Simulation summary

| crystal | symmetry | case | theory | remark | result |
|---|---|---|---|---|---|
| CrMo6V | Cmmm, No. 65 | - | HISS | - | calculated energy gap 0.00 eV |
| Br6Cs3In | Fm-3m, No. 225 | - | GGA-PBEsol | - | calculated Eg^dir 2.827 eV |
| K2TeBrCl5 | I4mm | +1.2% uniaxial strain along [100] | HSE06 hybrid DFT | doubtful: this method may have relaxed the cell to another structure than the given one | calculated energy gap 3.22 eV |
| Re8Ge | I4/mmm | - | BEEF-vdW | - | ΔEf 0.12 eV/atom |
| Ca2CdAsBi | Cmc21 | - | r2SCAN meta-GGA | - | electron effective mass m* 0.35 m_0 |
| K2MnCl4Br2 | I4/mmm | +2.4% uniaxial strain along [001] | HSE06 hybrid DFT | - | calculated energy gap 1.37 eV |
| C4H6N4O3S2 | P-1, No. 2 | - | N12 | doubtful | hole conductivity effective mass (directional harmonic mean) 6.950 m_0 |
| CMgTi2 | R-3m, No. 166 | - | SevenNet-0 (machine-learned potential) | - | bulk modulus B 83 GPa |
| C12H16NiO2S8 | P-1, No. 2 | - | evGW0@r2SCAN | - | calculated energy gap 1.98 eV |
| Mo2S8Zr | P-3m1, No. 164 | - | rev-vdW-DF2 | doubtful: the cell is unstable against strain in DFT | C11 31.30 GPa; C12 85.03 GPa; C13 16.50 GPa; C33 21.31 GPa; C44 -19.26 GPa |
| NbW | I41/amd, No. 141 | - | DFT-LDA | - | calculated energy gap 0.00 eV |
| W3MoO12 | I4mm | - | LAK | - | cell volume per atom 14.3 Å³ per atom |